| compound | case | functional | remark | result |
|---|---|---|---|---|
| amorphous Ga-Zn oxide (Ga:Zn = 1:5) | O atom (bonded to 1 Ga and 2 Zn; 3.17 Å from the defect) at an O vacancy holding two H (charge +2; as one H on metal and a hydroxyl; the missing O was bonded to 1 Ga and 3 Zn; nearest metals Ga at 1.8 Å, Zn at 1.9 Å, Zn at 2.5 Å, Ga at 3.2 Å and Zn at 3.2 Å) | HSE06 on r2SCAN geometries | such values missed their lab check; a learned potential made the glass | C_Q (e²qQ/h) of ¹⁷O 3.95 MHz |
| amorphous multicomponent oxide with In, Ga and Zn cations in a mole ratio of 2:1:2 | O atom (bonded to 2 In, 1 Ga and 1 Zn; 2.85 Å from the defect) at an O vacancy with one H 2.3 Å away (charge -1; as H on metal; the missing O was bonded to 2 In and 1 Zn; the metals nearest to the vacant site are In at 1.6 Å, In at 1.8 Å, Zn at 2.3 Å, Zn at 2.8 Å and Zn at 3.3 Å) | HSE06 on r2SCAN geometries | such values missed their lab check; a learned potential made the glass; metals trap two of the electrons, and in HSE06 such forms are almost never as stable as charge +1 | C_Q (e²qQ/h) of ¹⁷O 2.51 MHz |
| amorphous Ga-Zn oxide (Ga:Zn = 2:1) | O atom (bonded to 2 Ga and 1 Zn at 1.86 to 1.92 Å), defect-free, quenched sample 5 | HSE06 on r2SCAN geometries | such values missed their lab check; a learned potential made the glass | C_Q (e²qQ/h) of ¹⁷O 2.73 MHz |
| a-Ga-Zn-O (cation ratio Ga:Zn = 5:1) | O atom (bonded to 2 Ga and 1 Zn; 2.85 Å from the defect) at an O vacancy (charge +2; the missing O was bonded to 3 Ga; nearest metals Ga at 2.2 Å, Ga at 2.5 Å, Ga at 2.6 Å, Ga at 3.1 Å and Zn at 3.1 Å) | LAK on r2SCAN geometries | such values missed their lab check; a learned potential made the glass | C_Q (e²qQ/h) of ¹⁷O 4.83 MHz |
| amorphous In-Ga-Zn oxide (In:Ga:Zn = 4:2:3) | O atom (bonded to 1 In, 1 Ga and 1 Zn; 3.18 Å from the defect) at an O vacancy (charge 0; the missing O was bonded to 1 In, 1 Ga and 1 Zn; nearest metals Ga at 1.7 Å, Zn at 1.9 Å, In at 2.4 Å, Zn at 3.0 Å and Zn at 3.5 Å) | r²SCAN | such values missed their lab check; a learned potential made the glass | C_Q (e²qQ/h) of ¹⁷O 4.86 MHz; quadrupole asymmetry parameter η 0.56 |
| a-InGaZnO4 cooled at a rate of 3 × 10¹² K/s | O atom (bonded to 2 In, 1 Ga and 1 Zn; 3.72 Å from the defect) at interstitial H (charge +1; as a hydroxyl; nearest metals Ga at 2.4 Å, Zn at 2.5 Å, In at 2.9 Å, Zn at 3.0 Å and Ga at 3.3 Å) | r²SCAN | such values missed their lab check; a learned potential made the glass | C_Q (e²qQ/h) of ¹⁷O -1.68 MHz; quadrupole asymmetry parameter η 0.60 |
| am-Ga2O3 | O atom (bonded to 3 Ga; 3.25 Å from the defect) at an O vacancy with one H 2.3 Å away (charge -1; as H on metal; the missing O was bonded to 3 Ga; the metals nearest to the vacant site are Ga at 1.0 Å, Ga at 1.7 Å, Ga at 3.0 Å, Ga at 3.5 Å and Ga at 3.6 Å) | HSE06 on r2SCAN geometries | such values missed their lab check; a learned potential made the glass; metals trap two of the electrons; includes a lasting rearrangement of the glass | C_Q (e²qQ/h) of ¹⁷O 5.18 MHz |
| amorphous In-Ga-Zn oxide (In:Ga:Zn = 3:1:1) | O atom (bonded to 1 In and 3 Zn; 3.70 Å from the defect) at interstitial H (charge +1; as a hydroxyl; nearest metals Zn at 2.4 Å, Zn at 2.4 Å, In at 2.7 Å, In at 2.9 Å and Ga at 3.0 Å) | LAK on r2SCAN geometries | such values missed their lab check; a learned potential made the glass | C_Q (e²qQ/h) of ¹⁷O -1.41 MHz |
| amorphous In-Zn oxide (In:Zn = 5:1) | O atom (bonded to 4 In; 3.92 Å from the defect) at an O vacancy holding two H (charge +2; as one H on metal and a hydroxyl; the missing O was bonded to 2 In and 1 Zn; nearest metals Zn at 1.9 Å, In at 2.3 Å, In at 2.5 Å, Zn at 2.7 Å and In at 3.4 Å) | HSE06 on r2SCAN geometries | such values missed their lab check; a learned potential made the glass | C_Q (e²qQ/h) of ¹⁷O -1.93 MHz |
| a-In-Ga-O (cation ratio In:Ga = 1:2) | O atom (bonded to 1 In and 2 Ga at 1.83 to 2.18 Å) (the lower in coupling of 2 such), defect-free, quenched sample 8 | HSE06 on r2SCAN geometries | such values missed their lab check; a learned potential made the glass | C_Q (e²qQ/h) of ¹⁷O 4.47 MHz |
| amorphous multicomponent oxide with In, Ga and Zn cations in a mole ratio of 10:1:1 | O atom (bonded to 4 In; 1.64 Å from the defect) at an O vacancy (charge +2; the missing O was bonded to 4 In; nearest metals In at 2.0 Å, In at 2.2 Å, In at 2.3 Å, In at 2.3 Å and Ga at 3.4 Å) | HSE06 on r2SCAN geometries | such values missed their lab check; a learned potential made the glass | C_Q (e²qQ/h) of ¹⁷O -2.81 MHz |
| a-Ga-Zn-O (cation ratio Ga:Zn = 1:2) | O atom (bonded to 1 Ga and 2 Zn at 1.88 to 1.94 Å), defect-free, quenched sample 7 | r²SCAN | such values missed their lab check; a learned potential made the glass; the sign means little, as η is near 1 | C_Q (e²qQ/h) of ¹⁷O -3.17 MHz; quadrupole asymmetry parameter η 1 |
| amorphous multicomponent oxide with In, Ga and Zn cations in a mole ratio of 5:1:3 | O atom (bonded to 2 In and 2 Zn; to 3 In and 1 Zn without the defect; 1.59 Å from the defect) at an O vacancy with one H 3.7 Å away (charge +1; as H on metal; the missing O was bonded to 3 In and 1 Zn; the metals nearest to the vacant site are Zn at 1.6 Å, In at 2.1 Å, In at 2.6 Å, Zn at 3.0 Å and In at 3.0 Å) | r²SCAN | such values missed their lab check; a learned potential made the glass | C_Q (e²qQ/h) of ¹⁷O 4.14 MHz; quadrupole asymmetry parameter η 0.84 |
| amorphous multicomponent oxide with In, Ga and Zn cations in a mole ratio of 2:3:1 | O atom (bonded to 2 In and 1 Ga at 1.83 to 2.09 Å), defect-free, quenched sample 5 | HSE06 on r2SCAN geometries | such values missed their lab check; a learned potential made the glass | C_Q (e²qQ/h) of ¹⁷O 5.62 MHz |
| a-In-Zn-O (cation ratio In:Zn = 1:2) | O atom (bonded to 2 In and 2 Zn; 3.35 Å from the defect) at interstitial H (charge +1; as a hydroxyl; nearest metals Zn at 2.3 Å, Zn at 2.4 Å, Zn at 2.6 Å, Zn at 2.6 Å and Zn at 2.6 Å) | LAK on r2SCAN geometries | such values missed their lab check; a learned potential made the glass | C_Q (e²qQ/h) of ¹⁷O 2.30 MHz |
| amorphous multicomponent oxide with In, Ga and Zn cations in a mole ratio of 1:4:1 | O atom (bonded to 3 Ga; 3.90 Å from the defect) at interstitial H (charge -1; as a hydroxyl; nearest metals Ga at 2.4 Å, Ga at 2.5 Å, Ga at 2.6 Å, Ga at 3.0 Å and In at 3.1 Å) | HSE06 on r2SCAN geometries | such values missed their lab check; a learned potential made the glass; metals trap two of the electrons, and in HSE06 such forms are almost never as stable as charge +1 | C_Q (e²qQ/h) of ¹⁷O 4.32 MHz |
| amorphous multicomponent oxide with In, Ga and Zn cations in a mole ratio of 2:1:3 | O atom (bonded to 1 In and 3 Zn; to 1 In and 2 Zn without the defect; 2.76 Å from the defect) at an O vacancy holding one H (charge +1; as H on metal; the missing O was bonded to 1 In, 1 Ga and 2 Zn; nearest metals Zn at 1.8 Å, Zn at 1.9 Å, In at 2.2 Å, Ga at 2.3 Å and Zn at 3.4 Å) | r²SCAN | such values missed their lab check; a learned potential made the glass | C_Q (e²qQ/h) of ¹⁷O 3.91 MHz; quadrupole asymmetry parameter η 0.09 |
| a-In-Ga-O (cation ratio In:Ga = 1:1) | O atom (bonded to 1 In and 2 Ga at 1.84 to 2.20 Å), defect-free, quenched sample 6 | r²SCAN | such values missed their lab check; a learned potential made the glass | C_Q (e²qQ/h) of ¹⁷O -6.01 MHz; quadrupole asymmetry parameter η 0.62 |
| amorphous In-Zn oxide (In:Zn = 1:1) | O atom (bonded to 1 In and 2 Zn; 1.98 Å from the defect) at interstitial H (charge -1; as a hydroxyl; nearest metals Zn at 2.4 Å, Zn at 2.5 Å, Zn at 2.8 Å, Zn at 2.8 Å and Zn at 2.8 Å) | r²SCAN | such values missed their lab check; a learned potential made the glass; it may ionize in a larger cell; metals trap two of the electrons, and in HSE06 such forms are almost never as stable as charge +1 | C_Q (e²qQ/h) of ¹⁷O 4.30 MHz; quadrupole asymmetry parameter η 0.42 |
| a-In-Ga-O (cation ratio In:Ga = 3:1) | O atom (bonded to 2 In and 1 Ga; 2.52 Å from the defect) at an O vacancy (charge +2; the missing O was bonded to 3 In and 1 Ga; nearest metals In at 2.1 Å, In at 2.2 Å, In at 2.6 Å, Ga at 2.6 Å and In at 3.6 Å) | LAK on r2SCAN geometries | such values missed their lab check; a learned potential made the glass | C_Q (e²qQ/h) of ¹⁷O 5.49 MHz |
| a-In-Zn-O (cation ratio In:Zn = 1:3) | O atom (bonded to 1 In and 3 Zn; 3.12 Å from the defect) at interstitial H (charge -1; as H on metal; nearest metals Zn at 1.6 Å, In at 1.9 Å, Zn at 2.4 Å, Zn at 3.1 Å and Zn at 3.4 Å) | r²SCAN | such values missed their lab check; a learned potential made the glass; usually not the lowest form at this charge | C_Q (e²qQ/h) of ¹⁷O -3.78 MHz; quadrupole asymmetry parameter η 0.55 |
| a-In-Ga-O (cation ratio In:Ga = 1:5) | O atom (bonded to 1 In and 2 Ga; 3.64 Å from the defect) (the lower in coupling of 2 such) at interstitial H (charge -1; as a hydroxyl; nearest metals Ga at 2.2 Å, In at 2.6 Å, Ga at 2.8 Å, Ga at 2.8 Å and Ga at 3.1 Å) | HSE06 on r2SCAN geometries | such values missed their lab check; a learned potential made the glass; metals trap two of the electrons, and in HSE06 such forms are almost never as stable as charge +1; includes a lasting rearrangement of the glass | C_Q (e²qQ/h) of ¹⁷O 3.94 MHz |
| amorphous multicomponent oxide with In, Ga and Zn cations in a mole ratio of 1:2:1 | O atom (bonded to 1 In and 2 Ga at 1.82 to 2.10 Å), defect-free, quenched sample 6 | HSE06 on r2SCAN geometries | such values missed their lab check; a learned potential made the glass | C_Q (e²qQ/h) of ¹⁷O 5.81 MHz |
| a-In-Ga-O (cation ratio In:Ga = 2:1) | O atom (bonded to 3 In and 1 Ga at 1.96 to 2.28 Å), defect-free, quenched sample 4 | r²SCAN | such values missed their lab check; a learned potential made the glass | C_Q (e²qQ/h) of ¹⁷O -2.15 MHz; quadrupole asymmetry parameter η 0.88 |
| a-Ga-Zn-O (cation ratio Ga:Zn = 1:1) | O atom (bonded to 2 Ga and 1 Zn; to 2 Ga and 2 Zn without the defect; 2.78 Å from the defect) at an O vacancy (charge 0; the missing O was bonded to 1 Ga and 2 Zn; nearest metals Zn at 1.4 Å, Ga at 1.7 Å, Zn at 1.9 Å, Ga at 3.1 Å and Ga at 3.4 Å) | r²SCAN | such values missed their lab check; a learned potential made the glass | C_Q (e²qQ/h) of ¹⁷O 4.01 MHz; quadrupole asymmetry parameter η 0.37 |
| am-In2O3 | O atom (bonded to 3 In; 2.89 Å from the defect) at interstitial H (charge -1; as a hydroxyl; nearest metals In at 2.6 Å, In at 2.7 Å, In at 2.7 Å, In at 2.9 Å and In at 3.5 Å) | LAK on r2SCAN geometries | such values missed their lab check; a learned potential made the glass; it may ionize in a larger cell; metals trap two of the electrons, and in HSE06 such forms are almost never as stable as charge +1; includes a lasting rearrangement of the glass | C_Q (e²qQ/h) of ¹⁷O 4.92 MHz |
| amorphous multicomponent oxide with In, Ga and Zn cations in a mole ratio of 3:2:1 | O atom (bonded to 2 In and 2 Ga; 2.39 Å from the defect) at interstitial H (charge -1; as H on metal; nearest metals In at 1.8 Å, In at 1.9 Å, Zn at 3.0 Å, In at 3.2 Å and Ga at 3.2 Å) | LAK on r2SCAN geometries | such values missed their lab check; a learned potential made the glass; usually not the lowest form at this charge; includes a lasting rearrangement of the glass | C_Q (e²qQ/h) of ¹⁷O -2.37 MHz |
| amorphous multicomponent oxide with In, Ga and Zn cations in a mole ratio of 1:1:4 | O atom (bonded to 2 In and 2 Zn; 3.97 Å from the defect) at interstitial H (charge -1; as a hydroxyl; nearest metals Zn at 2.5 Å, Zn at 2.7 Å, Zn at 2.8 Å, Zn at 2.8 Å and Ga at 3.0 Å) | LAK on r2SCAN geometries | such values missed their lab check; a learned potential made the glass; metals trap two of the electrons, and in HSE06 such forms are almost never as stable as charge +1; the sign means little, as η is near 1 | C_Q (e²qQ/h) of ¹⁷O 3.13 MHz |
| amorphous In-Ga-Zn oxide (In:Ga:Zn = 1:1:2) | O atom (bonded to 1 In and 3 Zn at 1.88 to 2.27 Å), defect-free, quenched sample 7 | r²SCAN | such values missed their lab check; a learned potential made the glass | C_Q (e²qQ/h) of ¹⁷O 2.48 MHz; quadrupole asymmetry parameter η 0.53 |
| amorphous In-Ga-Zn oxide (In:Ga:Zn = 1:3:2) | O atom (bonded to 1 In, 1 Ga and 2 Zn at 1.93 to 2.22 Å), defect-free, quenched sample 6 | r²SCAN | such values missed their lab check; a learned potential made the glass | C_Q (e²qQ/h) of ¹⁷O -2.82 MHz; quadrupole asymmetry parameter η 0.51 |